Calculated properties

AgWO₃ (space group Pm3̄m) / LDA / formation enthalpy: -1.73 eV atom⁻¹